formula  space group  functional  magnitude of the largest Cr magnetic moment within atomic spheres [Bohr magnetons]
Cr2Al3Y3O12  Ia-3d, #230  HSE  2.49